According to HSE06, Ca3As2 [P-3m1] (remark: doubtful: it relaxed to a cell whose proportions differ from the given one's by over 8%) has a formation energy of -1.27 eV atom⁻¹. According to PBEsol, ordered PbS0.2Te0.8 [C2/m] has a bulk modulus B of 47 GPa.